slab of Si(100)-(2×1) with each dimer atom capped by one H and 3.4 caps per nm² subsequently exchanged for F, recoil ejection of F from the surface, topmost F, bonded to 1 surface Si atom, initial velocity along the outward normal, 1.18 nm² supercell, T = 0 K
functional: r²SCAN molecular dynamics
remark: this method missed its lab check on differences between elements' cohesive energies; from the kinematics of one elastic head-on hit from behind, so not a sputtering threshold
minimum incident He ion energy to reach the recoil threshold: 11.7 eV
minimum incident Ne ion energy to reach the recoil threshold: 6.71 eV
minimum incident Ar ion energy to reach the recoil threshold: 7.68 eV
minimum incident Kr ion energy to reach the recoil threshold: 11.1 eV
minimum incident Xe ion energy to reach the recoil threshold: 15.2 eV
electron beam energy at the knock-on threshold: 55.1 keV